- amorphous SiO2 with 4.1 OH per nm², reaction O-H* + Hf(NMe2)4 → O-Hf(NMe2)3* + HNMe2 (Hf(NMe2)4 = tetrakis(dimethylamido)hafnium) at a full inhibitor layer of 2,2,6,6-tetramethyl-3,5-heptanedione (enol) (bound by Hthd + OH* → C11H19O2* + H2O; 1.4 per nm²), 1.45 nm² cell: HSE06-D3(BJ)//r2SCAN+rVV10 (remark: not checked against measurements; one patch of a glass that a learned potential made; the reference layer relaxed to a lower form; the slab has a lower form) adsorbed-product state energy with respect to the isolated reactants -0.50 eV, net reaction energy with reactants and products at infinite separation -0.62 eV
- reaction Co(acac)3* + H* → Co(acac)2* + Hacac* on Al/Co-terminated CoAl(110), Hacac: acetylacetone (enol), acac: acetylacetonate: rev-vdW-DF2 (remark: this method puts whole depositions too far uphill) reaction energy relative to isolated adsorbed species, without coadsorbate interactions -0.58 eV
- OH-terminated amorphous TiO<sub>2</sub> (4.1 OH nm⁻²), reaction C2H3O2* + H2 → AcOH + H* at a full inhibitor layer of acetic acid (bound by AcOH + OH* → C2H3O2* + H2O; 4.1 per nm²), in-plane cell area 1.46 nm²: ωB97M-V//r2SCAN+rVV10 (remark: r2SCAN+rVV10 missed its lab check on layers' densities and losses; one patch of a glass that a learned potential made) adsorbed-product state energy with respect to the isolated reactants 1.09 eV, net reaction energy with reactants and products at infinite separation 2.12 eV, energy cost of desorbing the volatile by-product 1.03 eV
- loss of one H atom from adsorbed NH<sub>3</sub> to the Ir(111) surface, leaving NH<sub>2</sub>* and H*, at a NH precoverage of 5.8 per nm², slab cell with a surface area of 1.03 nm²: r2SCAN+rVV10//rev-vdW-DF2 (remark: not checked against measurements) reaction energy relative to isolated adsorbed species, without coadsorbate interactions 0.26 eV